First-principles data

Pb<sub>2</sub>SSe [P4/mmm], (110) slab, 12.2 Å film; WC; electron affinity: 3.51 eV